Simulation summary

MgZnO2 (Pmc21) with F on 1.56% of the O sites (6.6×10²⁰ cm⁻³), ordered alloy, periodic array of neutral dopants, site beside 2 Mg and 2 Zn, at the undoped r2SCAN lattice, site symmetry m, no spin-orbit coupling by LAK on r²SCAN geometries (remark: not checked against measurements; another form is close in energy, and other methods may prefer it) → height of the Fermi level above the conduction band bottom for rigid-band doping of the pure crystal to the same free-electron density 0.740 eV, g(EF) of the undoped host in the rigid-band model at equal electron concentration 1.6e+21 per eV per cm³
gas-phase ligand exchange MgCp2 + AlH3 → MgHCp + AlH2Cp by collision-limit rate theory on CCSD(T)//ωB97X-D3(BJ) (remark: not checked against measurements; no saddle was found, and the real rate may be far lower) → upper limit to log₁₀ k at 100 °C (high-pressure limit, k in cm³ molecule⁻¹ s⁻¹) -19.2, upper limit to log₁₀ k at 200 °C (high-pressure limit, k in cm³ molecule⁻¹ s⁻¹) -16.6, upper limit to log₁₀ k at 300 °C (high-pressure limit, k in cm³ molecule⁻¹ s⁻¹) -15.0, upper limit to log₁₀ k at 400 °C (high-pressure limit, k in cm³ molecule⁻¹ s⁻¹) -13.8